First-principles data

## SiHF2* → SiF2* + H* on Ni/Si-terminated NiSi(111)
RPBE//rev-vdW-DF2 results
remark: not checked against measurements
reaction energy (each species adsorbed separately): -0.48 eV

## the reaction CH2CCHC* → CHCCHC* + H* on Al/Ir-terminated IrAl(110)
harmonic transition-state theory on rev-vdW-DF2 results
remark: this method missed its lab check on barriers
log10 of the forward rate constant in s⁻¹ (200 °C): 7.2
log10 of the forward rate constant in s⁻¹ (300 °C): 8.3
log10 of the forward rate constant in s⁻¹ (400 °C): 9.1
log10 of the backward rate constant in s⁻¹ (300 °C, per site at unit coverages): 4.6

## oxygen vacancy with incorporated chlorine near the interface of amorphous SiO2 on amorphous InGaZnO4, model 2, 6.6 Å into the amorphous InGaZnO4 from interface 1
HSE06 results
remark: one site in one model; a nearby site is lower; a lower state of another sort isn't counted; a lower structure may be missing; not checked against measurements
passivation reaction energy (negative if exothermic) exchanging atoms with Cl2 molecules (Fermi level at mid-gap of amorphous InGaZnO4): -1.68 eV
passivation reaction energy (negative if exothermic) from HCl, releasing 1/2 H2 (Fermi level at mid-gap of amorphous InGaZnO4): -0.70 eV

## the aqueous cleavage of the Si-N bond of SiH(OH)2-NHSiH3 (a cluster model of silicon nitride) by OH⁻, 3 further explicit waters, etchant at 1 mol/L, associative path
PBE0-D3(BJ)/SMD//B3LYP-D4 results
remark: this method missed its lab check; the change with temperature is unreliable; ωB97M-V's Si-N barriers are far below those from measured etch rates
log10 of the Eyring rate per bond in s⁻¹ (80 °C, 1 mol/L of etchant): 4.9

## Lu-doped layered hexagonal Ga0.75Sc0.25N (12.5% of cation sites, layers held flat), stress-free, one quasi-random Ga30Sc12Lu6N48 cell
PBEsol results
remark: not checked against measurements
lattice constant a: 3.488 Å
lattice constant c: 4.587 Å

## Ru_3/TiN(111)-Ti (clean surface, Ti-terminated), lowest form found, unreacted with the surface
RPBE results
remark: the same calculation in r2SCAN+rVV10 missed its lab check; the program warned about an electronic state; the slab's magnetism may be an artefact
binding energy per atom against isolated adatoms (positive if bound): -0.02 eV
energy to detach one atom as an isolated adatom: 0.02 eV

## gas-phase dissociative electron attachment e⁻ + TaEt → Ta⁻ + C2H5
B2GP-PLYP-D3(BJ)//ωB97X-D3(BJ) results
remark: not checked against measurements; an atom's spin-orbit lowering may be too small
thermochemical threshold energy at 0 K: 2.53 eV

## amorphous In-Zn oxide (In:Zn = 1:3), Zn atom (neighbours O at 1.87, 1.97, 2.07 and 2.20 Å; nearest metal Zn at 2.70 Å; 2.6 Å from the defect) at an O vacancy (charge +2; the missing O was bonded to 1 In and 3 Zn; nearest metals Zn at 1.7 Å, In at 2.0 Å, Zn at 2.6 Å, Zn at 3.1 Å and Zn at 3.2 Å)
HSE06 on r2SCAN geometries results
remark: such values missed their lab check; a learned potential made the glass
quadrupole coupling C_Q of ⁶⁷Zn: 35.6 MHz
field-gradient asymmetry η: 0.69

## isolated system of one neutral copper atom and one neutral rhodium atom, lowest electronic state found, relative to the separate atoms
scalar-relativistic CCSD(T) results
remark: not checked against measurements
interaction energy (1.4 Å apart): 17.73 eV
interaction energy (1.5 Å apart): 10.43 eV
interaction energy (1.6 Å apart): 5.837 eV
interaction energy (1.8 Å apart): 0.985 eV
interaction energy (2 Å apart): -1.110 eV
interaction energy (2.2 Å apart): -1.814 eV

## molybdenum (Mo) (Im-3m, no. 229), adsorbed Cl* on the (110) facet, unreconstructed, with the step along [1-11], on the vicinal (5 4 -1) surface with terraces 11.5 Å wide, one Cl per 8.1 Å of step, with Cl at the step, bonded to 2 Mo of the step's edge and 1 Mo of the terrace
PBEsol results
remark: not checked against measurements; on a coarse k-mesh; may be a saddle
energy above its best site at the step: 0.23 eV

## B4 zinc(II) oxide, point defect Au_Zn, charge -1, atom: O with 3 Zn at 1.90 to 1.91 Å, 2.7 Å from the defect
HSE06 ΔSCF on r2SCAN geometries results
remark: such values missed their lab check
core-level O 1s binding-energy shift (relative to the perfect crystal): -1.36 eV

## nitrogen substituting for oxygen in amorphous gallium zinc oxide with Ga:Zn = 1:2, at an O site originally bonded to Ga at 1.83 Å, Ga at 1.85 Å, Zn at 1.99 Å
HSE06 results
remark: a learned potential made the glass; not checked against measurements, and a related check on crystals missed; a single hole may be bound too weakly; one site in one model
effective correlation energy U: 0.04 eV

## β-silicon nitride, point defect Cr_Si, charge -1, spin 3/2, about Cs symmetry, nucleus: Si with 4 N at 1.70 to 1.75 Å, 3.13 Å from the atom with the most spin, mean of 2 alike
r2SCAN on HSE06 geometries results
net spin on the atom (in its Voronoi cell): 0.010 electrons

## antipolar Pbca-Hf0.5Zr0.5O2 with 3.12% of the host cations replaced by magnesium and 1.56% of the oxygen sites left vacant to compensate, clamped to the polar phase's (111) plane at -2% biaxial strain, in its own lowest orientation, one quasi-random Zr16Hf15MgO63 cell
HSE06 on r2SCAN+rVV10 geometries results
remark: not checked against measurements
calculated band gap (counting any defect levels): 5.50 eV

## an antiparallel bilayer of SnS2 in AbC CbA stacking, under a vertical pressure of 1 GPa, sites lettered from the bottom, anions in capitals
rev-vdW-DF2 results
remark: not checked against measurements; sensitive to the choice of valence shells
energy (enthalpy) relative to AbC AcB stacking: 137.04 meV per unit cell
interlayer spacing between the facing atomic planes: 3.518 Å

## isolated system of one neutral aluminum atom and one neutral bismuth atom, lowest electronic state found, relative to the separate atoms
scalar-relativistic r2SCAN results
remark: not checked against measurements; lacks spin-orbit coupling, which matters here
interaction energy (1.6 Å apart): 11.35 eV
interaction energy (1.8 Å apart): 4.175 eV
interaction energy (2 Å apart): 0.832 eV
interaction energy (2.2 Å apart): -0.815 eV
interaction energy (2.4 Å apart): -1.569 eV

## Ti2CN (I4_1/amd, no. 141), vacancy-mediated Si diffusion on the Ti sublattice, an ordered alloy
r²SCAN results
remark: this method missed its lab check
activation energy of diffusion at a fixed vacancy concentration: 3.64 eV

## glassy InGaZnO4, O atom (bonded to 2 In and 1 Ga at 1.79 to 2.17 Å), defect-free, quenched sample 4
LAK on r2SCAN geometries results
remark: such values missed their lab check; a learned potential made the glass
quadrupole coupling C_Q of ¹⁷O: 3.41 MHz

## the gas-phase dissociative ionization e⁻ + GeClBr → GeBr + Cl⁺ + 2 e⁻
B2GP-PLYP-D3(BJ)//ωB97X-D3(BJ) results
remark: not checked against measurements
thermochemical threshold energy at 0 K: 16.88 eV

## S replacing Sc at the Σ11(113)[1-10] symmetric tilt GB of L1_2-Al3Sc, one solute atom per 1.11 nm²
r²SCAN results
remark: not checked against measurements; the solute relaxes over 1 Å off that site
segregation energy from a substitutional site in bulk Al3Sc (negative if bound) (most stable site): -1.66 eV

## wurtzite-phase AlN(0001) layer between two aluminum (111) contacts held at the same potential, 10 cation planes thick, fcc Al strained to fit the film, abrupt single-domain model
r2SCAN+rVV10 results
remark: not checked against measurements
lower principal strain of the electrode to fit the film (positive if tensile): -2.9 %
higher principal strain of the electrode to fit the film (positive if tensile): -2.9 %

## TiPtSi (Pnma, no. 62), r2SCAN structure, axes b < a < c
PBEsol + Boltzmann transport with a constant mean free path results
remark: the same calculation in r2SCAN missed its lab check; a component's sign depends on the scattering that is assumed
ordinary weak-field Hall coefficient at 295 K (negative if electron-like) (field along a): 6.19 ×10⁻¹⁰ m³/C
ordinary weak-field Hall coefficient at 295 K (negative if electron-like) (field along b): 73.8 ×10⁻¹⁰ m³/C
ordinary weak-field Hall coefficient at 295 K (negative if electron-like) (field along c): 40.8 ×10⁻¹⁰ m³/C
ordinary weak-field Hall coefficient at 295 K (negative if electron-like) (averaged over directions): 40.2 ×10⁻¹⁰ m³/C

## B1-phase ZnO with Mg occupying 33.3% of cation sites, stress-free, one quasi-random Zn32Mg16O48 cell
HSE06 on r2SCAN+rVV10 geometries results
remark: the same calculation in r2SCAN+rVV10 missed its lab check
energy relative to the wurtzite phase: 116.6 meV per formula unit

## monoclinic HfO2 (P21/c), Bi on Hf's site, charge -1, atom: O with 3 Hf at 2.11 to 2.20 Å and 1 Bi at 2.43 Å, 2.4 Å from the defect
r2SCAN ΔSCF results
remark: such values missed their lab check
core-level O 1s binding-energy shift (relative to the same site in the perfect crystal): -0.62 eV
core-level O 1s binding-energy shift (relative to the mean over O's sites in the perfect crystal): -0.37 eV
initial-state part of the O 1s shift (relative to the same site in the perfect crystal): -0.42 eV
final-state (screening) part of the O 1s shift (relative to the same site in the perfect crystal): -0.20 eV